DFT-r2SCAN gives Al2O3 in R-3c (corundum-type structure, in biaxial tension in (11-20), equal strains in the plane, free along its normal) (remark: past the first instability in r2SCAN) a separation of the aluminum–oxygen neighbours most extended by the load when biaxially strained by 10% of 2.254 Å, a separation of the aluminum–oxygen neighbours most extended by the load when biaxially strained by 12% of 2.357 Å, a separation of the aluminum–oxygen neighbours most extended by the load when biaxially strained by 14% of 2.469 Å and a separation of the aluminum–oxygen neighbours most extended by the load when biaxially strained by 16% of 2.577 Å.
transition-state theory on HSE06-D3(BJ)//r2SCAN+rVV10 with a ωB97M-V cluster correction predicts that the reaction SnH4(g) + H* → SnH3* + H2(g) (exchange with a surface group; the two bonds swap partners) at a surface Si atom that is rebonded to a step on H-covered Si(001)-2×1 with rebonded SB steps (4.73 nm² cell) (remark: not checked against measurements; a lower path may exist) has a log k (base 10, s⁻¹) referenced to the adsorbed state, T = 800 °C of 0.6.
PBE0-D3(BJ) gives gaseous Sn(NMe2)3 a r(Sn-N) between the central atom and the ligand of 2.069 Å, a q(Sn) of the central atom, IAO of 0.90 e and a Bader charge of the central Sn atom of 1.41 e.
PBEsol ΔSCF on r2SCAN+rVV10 geometries gives a B atom (bonded to 3 F, and to O of the surface) of intact adsorbed BF3 on TiN(111) with a mixed O/OH termination (O:OH = 2:1) filling all sites of the next N layer (at a coverage of 1.08/nm²) (remark: its lab check passed, but had no case like this; an idealized termination) a BE(B 1s) relative to the Fermi edge with single-line experimental calibration of 194.02 eV.